First-principles data

When tetragonal Ba2 Br1 Pb2 Sb1 Se2 in I4/mmm, No. 139 is calculated with DFT-PBEsol (remark: doubtful: the cell and its end members may not have kept one structure), the energy of mixing from Ba4SbSe2Br and Pb4SbSe2Br in the I4/mmm structure is 20.30 meV/atom.